Simulation summary

FE Hf0.5Zr0.5O2 (orthorhombic, Pca21, (001) orientation) contacted on both sides by TaC(001) electrodes shorted together (8 cation planes thick, ordered alloy, rock-salt TaC strained to fit the film, abrupt single-domain model, polarization counted from cubic fluorite, at the interface that the polarization points toward) was studied in r2SCAN+rVV10 (remark: not checked against measurements; the electrode is strained by up to 5.3%), where its Zr(film)–C(electrode) contacts per unit interface area equals 3.8 per nm², its d_min(Zr_film–C_electrode) equals 2.45 Å, its average Zr–C contact length (Zr in the film, C in the electrode) equals 2.50 Å, its Zr(film)–Ta(electrode) contacts per unit interface area equals 15.1 per nm², its d_min(Zr_film–Ta_electrode) equals 3.18 Å and its average Zr–Ta contact length (Zr in the film, Ta in the electrode) equals 3.49 Å.